When CH2CO* dissociation into CH2* and CO* on Ir(111) is calculated with rev-vdW-DF2, the breaking C–C bond length in the transition state is 1.65 Å, the magnitude of the imaginary vibrational wavenumber at the saddle point, slab kept rigid is 256 cm^-1, the net Bader charge on the adsorbate in the activated complex is -0.21 e and the ΔZPE‡ (forward) is -0.06 eV. When splitting of chemisorbed or physisorbed CH2CH into CH2* + CH* on aluminum-terminated θ-CuAl2(001) is calculated with rev-vdW-DF2, the breaking C–C bond length in the transition state is 2.25 Å, the magnitude of the imaginary vibrational wavenumber at the saddle point, slab kept rigid is 427 cm^-1, the net Bader charge on the adsorbate in the activated complex is -2.62 e and the ΔZPE‡ (forward) is -0.10 eV. We ran rev-vdW-DF2 on the surface reaction CCCC_ads → CCC_ads + C_ads at the Ni/Si-terminated (111) surface of NiSi (remark: the saddle has no imaginary mode on a rigid slab; the surface itself rearranges; the barrier may be too low, as DFT didn't follow the whole path; the barrier may be far too high, as the path may not begin at the reactant's lowest pose) and found that its breaking C–C bond length in the transition state is 2.20 Å, its net Bader charge on the adsorbate in the activated complex is -4.29 e and its ΔZPE‡ (forward) is -0.06 eV. We ran rev-vdW-DF2 on the reaction cyclo[CCCCHCHCH]* → CCHCHCHCC* on Al-terminated Al3Ti(110) (remark: the saddle has no imaginary mode on a rigid slab) and found that its breaking C–C bond length in the transition state is 2.69 Å, its net Bader charge on the adsorbate in the activated complex is -3.37 e and its ΔZPE‡ (forward) is -0.07 eV. We ran rev-vdW-DF2 on the reaction CH2C(C)C(C)CO* → CH2C(C)CC* + CO* on Ru(0001) and found that its breaking C–C bond length in the transition state is 2.05 Å, its magnitude of the imaginary vibrational wavenumber at the saddle point, slab kept rigid is 390 cm^-1, its net Bader charge on the adsorbate in the activated complex is -1.40 e and its ΔZPE‡ (forward) is -0.08 eV. We ran rev-vdW-DF2 on the reaction CH2CCCCH2* → CH2CC* + CH2C* on Ru/Si-terminated CsCl-type RuSi(110) and found that its breaking C–C bond length in the transition state is 1.82 Å, its magnitude of the imaginary vibrational wavenumber at the saddle point, slab kept rigid is 450 cm^-1, its net Bader charge on the adsorbate in the activated complex is -1.83 e and its ΔZPE‡ (forward) is -0.06 eV. When CCO* dissociation into CO* and C* on Rh(111) is calculated with rev-vdW-DF2, the breaking C–C bond length in the transition state is 1.84 Å, the magnitude of the imaginary vibrational wavenumber at the saddle point, slab kept rigid is 453 cm^-1, the net Bader charge on the adsorbate in the activated complex is -0.43 e and the ΔZPE‡ (forward) is -0.06 eV. We ran rev-vdW-DF2 on CH2CCHCCH2(ads) → CH2CCH(ads) + CH2C(ads) on mixed-terminated (Al/Sc) Al3Sc(111) and found that its breaking C–C bond length in the transition state is 2.13 Å, its magnitude of the imaginary vibrational wavenumber at the saddle point, slab kept rigid is 249 cm^-1, its net Bader charge on the adsorbate in the activated complex is -3.23 e and its ΔZPE‡ (forward) is -0.10 eV. We ran rev-vdW-DF2 on the ring-to-chain isomerization of adsorbed C6 on Si-terminated NiSi2(111) (chain-C6: a chain of bare carbon atoms, ring-C6: a ring of bare carbon atoms) and found that its breaking C–C bond length in the transition state is 1.99 Å, its magnitude of the imaginary vibrational wavenumber at the saddle point, slab kept rigid is 420 cm^-1, its net Bader charge on the adsorbate in the activated complex is -2.86 e and its ΔZPE‡ (forward) is -0.07 eV. When the reaction CH2CH* → CH2* + CH* on Si-terminated C49-TiSi2(021) (axes a < c < b) is calculated with rev-vdW-DF2 (remark: the barrier may be too low, as DFT didn't follow the whole path), the breaking C–C bond length in the transition state is 2.25 Å, the magnitude of the imaginary vibrational wavenumber at the saddle point, slab kept rigid is 185 cm^-1, the net Bader charge on the adsorbate in the activated complex is -2.07 e and the ΔZPE‡ (forward) is -0.12 eV. When CCCC* dissociation into CCC* and C* on Mo(321) is calculated with rev-vdW-DF2 (remark: the saddle has no imaginary mode on a rigid slab), the breaking C–C bond length in the transition state is 2.69 Å, the net Bader charge on the adsorbate in the activated complex is -2.84 e and the ΔZPE‡ (forward) is -0.01 eV. We ran rev-vdW-DF2 on the dissociation of adsorbed C2 into 2 C adatoms on Al/Ni-terminated NiAl(110) (remark: a much lower path may exist) and found that its breaking C–C bond length in the transition state is 2.00 Å, its magnitude of the imaginary vibrational wavenumber at the saddle point, slab kept rigid is 55 cm^-1, its net Bader charge on the adsorbate in the activated complex is -3.01 e and its ΔZPE‡ (forward) is -0.06 eV.